Simulation summary

4H-CSi (#186), lithium on the carbon site, 4H structure, lithium relaxes away from the quasi-cubic carbon site to resemble an interstitial next to a vacancy, net charge +3, ignoring scattering by free carriers, mean over all directions
functional: r2SCAN + T-matrix and Boltzmann transport
remark: this method missed its lab check on dopants that give free carriers; the defect's scattering is probably a little low
defect concentration for a 10% reduction in lattice thermal conductivity at 300 K: 2.6e+18 cm^-3
defect concentration for a 50% reduction in lattice thermal conductivity at 300 K: 4.9e+19 cm^-3